r2SCAN shifted to the HSE06 gap run on CsRh(SeO4)2 (P-3) finished: refractive index extrapolated to infinite wavelength = 1.84, electronic contribution to the dielectric constant = 3.39, real part of the complex refractive index at 589 nm = 1.88, static electronic birefringence = 0.033, birefringence at a wavelength of 589 nm = 0.042, constringence = 27
r²SCAN run on tetragonal TaNi7As2 (I4/mmm, tetragonal) finished: net magnetization = 0.08 μB per atom
r²SCAN run on orthorhombic Ca2NiRhSn4 (Amm2, orthorhombic) finished: cell volume per atom = 21.9 Å^3/atom
r²SCAN run on tetragonal Ti2MoGa (P4/mmm, tetragonal) finished: 11 component of the elastic stiffness tensor in Voigt notation = 249 GPa, 12 component of the elastic stiffness tensor in Voigt notation = 116 GPa, 13 component of the elastic stiffness tensor in Voigt notation = 100 GPa, 33 component of the elastic stiffness tensor in Voigt notation = 229 GPa, 44 component of the elastic stiffness tensor in Voigt notation = 53.9 GPa, 66 component of the elastic stiffness tensor in Voigt notation = 66.4 GPa
r²SCAN run on orthorhombic Ca2NiIrSb2 (Ibam, orthorhombic) finished: mean Bader charge on calcium atoms = 1.35 e, mean Bader charge on nickel atoms = -0.22 e, mean Bader charge on iridium atoms = -1.05 e, mean Bader charge on antimony atoms = -0.72 e
r2SCAN + spin-orbit coupling run on CaBe2As2 (P-3m1) finished: spin-orbit-induced spin splitting in the valence band = 0.00 meV, k-linear spin-splitting coefficient of the valence band = 0.00 eV Å, conduction-band spin splitting Δ_c = 0.00 meV, linear spin-splitting coefficient of the conduction band = 0.00 eV Å
r2SCAN+U run on monoclinic Ca2NbMoO6 (C2/m, monoclinic) finished: Nb 4d orbital occupancy per atom = 2.6, DOS-weighted average of E − E_VBM over occupied Nb 4d states = -5.37 eV, Mo 4d orbital occupancy per atom = 4.1, DOS-weighted average of E − E_VBM over occupied Mo 4d states = -3.08 eV, O 2p orbital occupancy per atom = 5.1, DOS-weighted average of E − E_VBM over occupied O 2p states = -3.92 eV
r2SCAN+rVV10 run on monoclinic K3Tb2BiTe6 (C2/m, monoclinic) (remark: 4f levels left out) finished: energy above hull (E_hull) = 4 meV/atom, density ρ = 5.49 g/cm^3, formation energy per atom including spin-orbit coupling = -1.318 eV atom⁻¹
r²SCAN run on Mn2CrGa (P4/mmm) finished: Mn 3d orbital occupancy per atom = 5.6, centroid of the occupied Mn 3d PDOS (E_F = 0) = -3.45 eV, Cr 3d orbital occupancy per atom = 5.0, centroid of the occupied Cr 3d PDOS (E_F = 0) = -2.65 eV, Ga 4s orbital occupancy per atom = 1.3, centroid of the occupied Ga 4s PDOS (E_F = 0) = -7.22 eV
r2SCAN+rVV10 run on monoclinic C7H13Cl3HgN2 (Cc, monoclinic) finished: minimum hydrogen–carbon bond distance d_min = 1.08 Å, minimum nitrogen–carbon bond distance d_min = 1.33 Å, minimum mercury–chlorine bond distance d_min = 2.40 Å
r²SCAN run on Zn3MnCr8Se16 (R3m) finished: net magnetization = 1.04 μB per atom
r²SCAN run on monoclinic LaYRu2Si4 (Pm, monoclinic) finished: 11 component of the elastic stiffness tensor in Voigt notation = 247 GPa, 12 component of the elastic stiffness tensor in Voigt notation = 104 GPa, 13 component of the elastic stiffness tensor in Voigt notation = 73.2 GPa, 22 component of the elastic stiffness tensor in Voigt notation = 180 GPa, 23 component of the elastic stiffness tensor in Voigt notation = 87.2 GPa, 33 component of the elastic stiffness tensor in Voigt notation = 242 GPa
r²SCAN run on tetragonal La2Pt4GaSi3 (P-4m2, tetragonal) finished: ħω_p (intraband, unscreened) = 4.31 eV, minimum unscreened ħω_p over polarizations = 1.94 eV, position of the lowest plasmon resonance = 15.62 eV, negative of the ratio of the real to the imaginary part of the permittivity at 633 nm = 0.28, solar absorptance α_s (opaque) = 42 %, VLT (10 nm film) = 38 %
r2SCAN + spin-orbit coupling run on LaTeF (P4/nmm) finished: split-off energy Δ_so = 0.83 eV, spin-orbit-induced spin splitting in the valence band = 0.00 meV, k-linear spin-splitting coefficient of the valence band = 0.00 eV Å, conduction-band spin splitting Δ_c = 0.00 meV, linear spin-splitting coefficient of the conduction band = 0.00 eV Å
r2SCAN+rVV10 run on trigonal CuTe (cupric telluride) (P-3m1, trigonal) finished: plasma energy ħω_p = 4.68 eV, RMS Fermi velocity = 6.17 ×10⁵ m/s, interconnect figure of merit ρλ = 14.1 ×10⁻¹⁶ Ω m², smallest principal plasma frequency = 2.60 eV, maximum Drude plasma frequency = 5.43 eV, resistivity–mean free path product along the best axis = 10.6 ×10⁻¹⁶ Ω m²
r²SCAN run on tetragonal LaPt2B2C (lanthanum platinum borocarbide) (I4/mmm, tetragonal) finished: ħω_p (intraband, unscreened) = 4.87 eV, minimum unscreened ħω_p over polarizations = 4.67 eV, position of the lowest plasmon resonance = 10.32 eV, solar absorptance α_s (opaque) = 50 %, VLT (10 nm film) = 33 %, width of the photon-energy range with hyperbolic dispersion = 0.00 eV
r²SCAN run on orthorhombic K4Zn2SnSi (Amm2, orthorhombic) finished: conduction-band effective mass = 0.79 m_0
r2SCAN+U run on Mn3CrO6 (R-3) finished: electric field gradient V_zz at Mn = 1.19 ×10²¹ V/m², η of the EFG at Mn = 0.61, size of the Mn NMR quadrupolar coupling C_Q = 9.46 MHz, frequency of the uppermost Mn NQR line = 2.67 MHz
r²SCAN run on orthorhombic Pd4CuZn8 (Pmm2, orthorhombic) finished: ħω_p (intraband, unscreened) = 6.07 eV, minimum unscreened ħω_p over polarizations = 5.36 eV, position of the lowest plasmon resonance = 12.48 eV, negative of the ratio of the real to the imaginary part of the permittivity at 633 nm = 1.1, solar absorptance α_s (opaque) = 29 %, VLT (10 nm film) = 34 %
r²SCAN run on tetragonal La2Pd4CuGe3 (P-4m2, tetragonal) finished: minimum palladium–germanium bond distance d_min = 2.47 Å, minimum palladium–copper bond distance d_min = 2.52 Å, minimum lanthanum–copper bond distance d_min = 3.26 Å
r²SCAN run on orthorhombic Ba3(Te2O5)(TeO3)Br2 (Pnma, orthorhombic) finished: electron DOS mass m_de = 5.5 m_0, effective density of states in the conduction band at room temperature = 3.2e+20 cm⁻³, gap to the next-higher conduction band = 0.00 eV, hole mass = 5.7 m_0, density of states effective mass of holes = 11 m_0, hole effective density of states (Nv) at room temperature = 8.8e+20 cm⁻³
r²SCAN run on orthorhombic Cu2GaSbS4 (Pmn21, orthorhombic) finished: band-gap shift per unit pressure = 8.3 meV/GPa, calculated change in band gap per unit volumetric strain = -0.59 eV, calculated direct-gap volume deformation potential a_V = -0.44 eV, K = 71.3 GPa
r2SCAN+U+rVV10 shifted to the HSE06 gap run on tetragonal TlFeBr4 (I41/amd, tetragonal) finished: direct absorption onset at α = 1 μm⁻¹ = 2.81 eV, calculated onset energy in excess of the band gap E_g = 0.01 eV, direct absorption onset at α = 10 μm⁻¹ = 2.92 eV, α at 589 nm (direct transitions only) = 0.00 per μm, ideal PCE at 0.5 μm absorber thickness (direct transitions only) = 6.8 %
r2SCAN+rVV10 shifted to the HSE06 gap run on tetragonal RbNa2CuS2 (I4/mmm, tetragonal) finished: refractive index extrapolated to infinite wavelength = 1.86, electronic contribution to the dielectric constant = 3.46, real part of the complex refractive index at 589 nm = 1.93, static electronic birefringence = 0.156, birefringence at a wavelength of 589 nm = 0.178, constringence = 18